| compound | space group | theory | density ρ [g/cc] | E_compound − E_competing phases [meV/atom] | atomisation energy per atom [eV/atom] |
|---|---|---|---|---|---|
| CuBe2AlTe4 | Pmn21 | r²SCAN+rVV10 | 5.21 | 20 | 3.62 |